Computed values

## amorphous gallium-zinc oxide (1:5 Ga:Zn), Zn atom (bonded to 5 O; 3.60 Å from the defect) at an O vacancy holding one H (charge +1; as H on metal; the missing O was bonded to 4 Zn; nearest metals Zn at 1.9 Å, Zn at 2.0 Å, Zn at 2.0 Å, Zn at 2.4 Å and Zn at 3.1 Å)
DFT-r2SCAN results
remark: not checked against measurements; a learned potential made the glass; without the cell's charged background, about 0.2 eV higher per unit of positive charge; with the core hole its sign may differ
initial-state Zn 1s binding-energy shift (relative to its element's mean in the defect-free film): 0.06 eV
initial-state Zn 1s binding-energy shift (relative to the same atom without the defect): -0.11 eV

## amorphous gallium-zinc oxide (1:2 Ga:Zn), Zn atom (bonded to 4 O; 2.49 Å from the defect) at interstitial H (charge +1; as a hydroxyl; nearest metals Zn at 2.4 Å, Ga at 2.4 Å, Zn at 2.5 Å, Zn at 2.7 Å and Ga at 2.9 Å)
DFT-r2SCAN results
remark: not checked against measurements; a learned potential made the glass; without the cell's charged background, about 0.2 eV higher per unit of positive charge; with the core hole its sign may differ
initial-state Zn 1s binding-energy shift (relative to its element's mean in the defect-free film): 0.36 eV
initial-state Zn 1s binding-energy shift (relative to the same atom without the defect): 0.30 eV

## amorphous gallium-zinc oxide (1:1 Ga:Zn), Zn atom (bonded to 4 O; 3.74 Å from the defect) at interstitial H (charge -1; as a hydroxyl; nearest metals Zn at 2.4 Å, Zn at 2.4 Å, Zn at 2.6 Å, Zn at 2.7 Å and Zn at 3.2 Å)
DFT-r2SCAN results
remark: not checked against measurements; a learned potential made the glass; metals trap two of the electrons; includes a lasting rearrangement of the glass; without the cell's charged background, about 0.2 eV higher per unit of positive charge; with the core hole its sign may differ
initial-state Zn 1s binding-energy shift (relative to its element's mean in the defect-free film): -0.30 eV
initial-state Zn 1s binding-energy shift (relative to the same atom without the defect): 0.27 eV

## amorphous indium gallium zinc oxide with an atomic ratio of In:Ga:Zn = 1:3:6, Zn atom (bonded to 3 O; to 4 O without the defect; 2.71 Å from the defect) at an O vacancy holding one H (charge +1; as H on metal; the missing O was bonded to 4 Zn; nearest metals Zn at 1.8 Å, Zn at 2.1 Å, Zn at 2.7 Å, Zn at 2.8 Å and Ga at 3.5 Å)
DFT-r2SCAN results
remark: not checked against measurements; a learned potential made the glass; without the cell's charged background, about 0.2 eV higher per unit of positive charge; with the core hole its sign may differ
initial-state Zn 1s binding-energy shift (relative to its element's mean in the defect-free film): 0.73 eV
initial-state Zn 1s binding-energy shift (relative to the same atom without the defect): 0.68 eV

## amorphous indium-zinc oxide (1:2 In:Zn), Zn atom (bonded to 4 O; to 5 O without the defect; 2.20 Å from the defect) at interstitial H (charge -1; as a hydroxyl; nearest metals Zn at 2.2 Å, Zn at 2.2 Å, Zn at 2.6 Å, In at 2.7 Å and In at 2.9 Å)
DFT-r2SCAN results
remark: not checked against measurements; a learned potential made the glass; it may ionize in a larger cell; metals trap two of the electrons, and in HSE06 such forms are almost never as stable as charge +1; without the cell's charged background, about 0.2 eV higher per unit of positive charge; with the core hole its sign may differ
initial-state Zn 1s binding-energy shift (relative to its element's mean in the defect-free film): 0.26 eV
initial-state Zn 1s binding-energy shift (relative to the same atom without the defect): 0.43 eV

## amorphous indium-zinc oxide (1:5 In:Zn), Zn atom (bonded to 4 O; 3.05 Å from the defect) at interstitial H (charge +1; as a hydroxyl; nearest metals Zn at 2.4 Å, Zn at 2.4 Å, Zn at 2.5 Å, Zn at 2.8 Å and Zn at 2.8 Å)
DFT-r2SCAN results
remark: not checked against measurements; a learned potential made the glass; without the cell's charged background, about 0.2 eV higher per unit of positive charge; with the core hole its sign may differ
initial-state Zn 1s binding-energy shift (relative to its element's mean in the defect-free film): 0.19 eV
initial-state Zn 1s binding-energy shift (relative to the same atom without the defect): 0.06 eV

## amorphous indium-zinc oxide (1:3 In:Zn), Zn atom (bonded to 5 O; 3.17 Å from the defect) at an O vacancy holding one H (charge +1; as H on metal; the missing O was bonded to 1 In and 3 Zn; nearest metals Zn at 1.7 Å, Zn at 2.2 Å, In at 2.2 Å, Zn at 2.5 Å and Zn at 3.2 Å)
DFT-r2SCAN results
remark: not checked against measurements; a learned potential made the glass; without the cell's charged background, about 0.2 eV higher per unit of positive charge; with the core hole its sign may differ
initial-state Zn 1s binding-energy shift (relative to its element's mean in the defect-free film): -0.13 eV
initial-state Zn 1s binding-energy shift (relative to the same atom without the defect): 0.06 eV